Computed values

AgCu2Al5 (Cm), neutral Al vacancy (VAl) (next to 8 Al and 5 Cu), relative to the pure elements, supercell of 24 atoms by DFT (r2SCAN) -> defect formation energy 1.27 eV
Nb4AlSiC2 (11-20) (P-6m2), film thickness 7.8 Å by HISS -> electronic DOS in a window of about ±0.2 eV centered on the Fermi energy 0.418 states/eV per atom
ZnReF6 (R-3) by DFT (r2SCAN) -> largest atomic spin magnetic moment 1.787 μB
LaCoC (001) (P21/c), film thickness 11.1 Å by HSE12s+SOC (remark: doubtful) -> CBM depth below vacuum 2.22 eV
Ag4Cu (P4/nmm) by hybrid DFT (HSE06) -> computed band gap Eg 0.00 eV
HfPt2S3Se3 (P3m1), neutral Se vacancy (site 1 of 3), 36-atom cell by HSE06+D3(BJ) -> computed max. energy gap near EF 0.519 eV, computed E_gap (HOMO-LUMO) 0.519 eV
Zn4HfSnO8 (P2/m), neutral O vacancy (next to 1 Hf and 2 Zn), 28-atom cell by hybrid DFT (HSE06) -> average outward breathing displacement of the defect's nearest neighbours -0.157 angstrom, greatest distance moved by any host atom 0.327 angstrom
Cs2K2OsO4 (010) (C2/m), film thickness 12.8 Å by DFT (PBEsol) -> surface energy σ 0.45 J/m²
CsSrSbBr6 (11-20) (P312), film thickness 15.2 Å by HSE12 (remark: doubtful: the cells may differ in a second way, such as a distortion that only some of them made, so their differences needn't come from the stated change) -> CBM depth below vacuum 3.29 eV
Y2ZnSb4 (P-4m2), neutral Sb vacancy (VSb) (site 2 of 3), supercell of 28 atoms by DFT (PBEsol) -> electronic DOS in a window of about ±0.4 eV centered on the Fermi energy 0.339 states/eV per atom
cubic ZnO2, Fe atom occupying a Zn lattice site (FeZn), x_Fe = 25% by DFT (PBEsol) -> net spin magnetization integrated over the cell 0.099 μB, largest atomic spin magnetic moment 1.597 μB
MgZn3W4O16 (P2), neutral Zn-on-W antisite (site 1 of 3), 24-atom cell, from the pure elements by DFT-LDA (remark: doubtful: it includes the strain energy of another functional's geometry) -> defect formation energy 11.22 eV
VW3 (110) (Fm-3m), film thickness 4.4 Å by DFT (r2SCAN) -> average nearest-neighbour interatomic distance 2.562 angstrom, extent of the slab's atomic coordinates along the surface normal 2.076 angstrom, minimum interatomic distance 2.552 angstrom
Ge8S3Se3Te2 (Cm), sheet, 2L by hybrid DFT (HSE06) -> computed band gap Eg 1.34 eV
PbSbO2I (P21/m), (110) surface, 11.0 Å film by MS0 -> VBM depth below vacuum 5.99 eV
CrIrNi, (010) film, film thickness ~8 Å, plane indexed on the ordered lattice, V replacing the outermost Cr atoms by DFT (r2SCAN) -> vacuum work function 5.12 eV